First-principles data

Calculations on a (110)-oriented surface of Pt4Cu (I4/m) (12.9 Å thick film) with MEAM (force field) yield a surface energy of 2.4 J/m^2.
With vdW-DF2, we obtain for the (10-10) surface of PdNi5 (P-3m1) (4.4 Å film) (remark: doubtful: it includes the strain energy of another functional's geometry) a surface energy of 1.6 J/m^2.
Calculations on the (110) surface of NaAg2Cl3 (I4/mmm) (11.0 Å film) with r²SCAN yield a surface energy of 0.2 J/m^2.
Calculations on a (010)-oriented surface of SrCa4O5 (C2/m) (3.4 Å thick film) with r2SCAN+D3(BJ)-ATM yield a surface energy of 1.4 J/m^2.
Calculations on a (0001)-oriented surface of Ba3RuN3 (P63/m) (8.2 Å thick film) with r2SCAN+SOC (remark: doubtful: it includes the strain energy of another functional's geometry) yield a surface energy of 0.6 J/m^2.
With r²SCAN, we obtain for a (001)-oriented surface of Ru2CoAl2 (I4/mmm) (21.1 Å thick film) a surface energy of 1.3 J/m^2.
With HSE, we obtain for a (0001)-oriented surface of ZrCu3 (P63/mmc) (8.4 Å thick film) (remark: doubtful: it includes the strain energy of another functional's geometry) a surface energy of 1.7 J/m^2.
With MEAM (force field), we obtain for a (10-10)-oriented surface of Mg5Y (R32) (9.6 Å thick film) a surface energy of 1.0 J/m^2.
Calculations on a (10-10)-oriented surface of BaLa2Se3 (P-3m1) (15.0 Å thick film) with HSE12 (remark: doubtful: it includes the strain energy of another functional's geometry) yield a surface energy of 1.1 J/m^2.
Calculations on a (10-10)-oriented surface of AcOH (R-3m) (4.8 Å thick film) with MACE-MPA-0 (machine-learned potential) yield a surface energy of 0.9 J/m^2.
With r²SCAN, we obtain for a (100)-oriented surface of Ga3NP2 (I-4m2) (5.5 Å thick film) a surface energy of 1.0 J/m^2.
With HSE, we obtain for the (010) surface of SbAs2Se6 (C2/c) (10.4 Å film) (remark: doubtful: it includes the strain energy of another functional's geometry) a surface energy of 0.1 J/m^2.
Calculations on the (100) surface of ZrRhCuSi2 (I-4m2) (3.7 Å film) with SG4 (remark: doubtful: it includes the strain energy of another functional's geometry) yield a surface energy of 2.3 J/m^2.
With PET-OMat-S (machine-learned potential), we obtain for a (101)-oriented surface of Cr2Fe5 (I4/mmm) (8.4 Å thick film) a surface energy of 2.9 J/m^2.
With HSE, we obtain for a (11-20)-oriented surface of MgCdSSe (P3m1) (8.3 Å thick film) a surface energy of 0.4 J/m^2.
Calculations on a (100)-oriented surface of MgYSn2 (I4/mmm) (6.8 Å thick film) with DFT-LDA (remark: doubtful: it includes the strain energy of another functional's geometry) yield a surface energy of 0.9 J/m^2.
With optB88-vdW, we obtain for a (110)-oriented surface of LuAlSi (Cmcm) (14.7 Å thick film) (remark: doubtful: it includes the strain energy of another functional's geometry) a surface energy of 1.6 J/m^2.
With HSE, we obtain for a (100)-oriented surface of Ti5In2Sb (I4/mmm) (6.2 Å thick film) (remark: doubtful: it includes the strain energy of another functional's geometry) a surface energy of 1.6 J/m^2.
Calculations on the (110) surface of AuCu2Zn (Pmm2) (6.5 Å film) with r²SCAN yield a surface energy of 1.1 J/m^2.
With PET-MAD-S 1.6 (machine-learned potential), we obtain for a (110)-oriented surface of Sr2MgSb2 (Cmc21) (9.2 Å thick film) a surface energy of 0.8 J/m^2.
With r2SCAN+rVV10, we obtain for a (110)-oriented surface of Ti5WCo4 (P4/mmm) (8.5 Å thick film) a surface energy of 2.4 J/m^2.
With r²SCAN, we obtain for a (10-10)-oriented surface of Pt3GeBi5 (P31m) (22.7 Å thick film) a surface energy of 0.6 J/m^2.
With r2SCAN+rVV10, we obtain for a (10-10)-oriented surface of Hf3Ir2RhAl3 (P-62m) (6.2 Å thick film) a surface energy of 2.6 J/m^2.
With GGA-PBEsol, we obtain for the (100) surface of CaMgZn2Al (I-4m2) (6.3 Å film) a surface energy of 1.0 J/m^2.
With r2SCAN+SOC, we obtain for a (110)-oriented surface of GaGe2Bi (I-42d) (10.6 Å thick film) a surface energy of 0.7 J/m^2.
Calculations on a (001)-oriented surface of PtCu5Zn6 (Immm) (11.5 Å thick film) with HSE (remark: doubtful: it includes the strain energy of another functional's geometry) yield a surface energy of 1.3 J/m^2.
With r²SCAN, we obtain for a (11-20)-oriented surface of BiInO3 (R3c) (11.7 Å thick film) a surface energy of 1.1 J/m^2.
With DFT-LDA, we obtain for the (100) surface of MnFeSn4 (I422) (12.9 Å film) (remark: doubtful: it includes the strain energy of another functional's geometry) a surface energy of 1.3 J/m^2.
With HSE, we obtain for the (100) surface of Ti2Mo3Si4 (P21/c) (12.3 Å film) (remark: doubtful: it includes the strain energy of another functional's geometry) a surface energy of 2.0 J/m^2.
With BLYP, we obtain for a (100)-oriented surface of LaNiAs2 (P4/nmm) (7.9 Å thick film) (remark: doubtful: it includes the strain energy of another functional's geometry) a surface energy of 0.6 J/m^2.
Calculations on a (010)-oriented surface of monoclinic Ba2BiSbO6 (12.0 Å thick film) with DFT-LDA (remark: doubtful: it includes the strain energy of another functional's geometry) yield a surface energy of 1.1 J/m^2.
With GGA-PBEsol, we obtain for a (100)-oriented surface of SrRuSb2 (P4/nmm) (4.4 Å thick film) a surface energy of 0.8 J/m^2.